Simulation summary

Compound, Symmetry, Case, Method, Result
Cr2AlB2 MAB phase, -, "(010)-oriented surface, Cr-terminated, with B beneath", r²SCAN, work function φ 4.0 eV
Sr2PdZn, R3m, -, r2SCAN+rVV10, dNN(Pd–Zn) 2.54 Å; dNN(Sr–Pd) 3.25 Å; dNN(Sr–Zn) 3.25 Å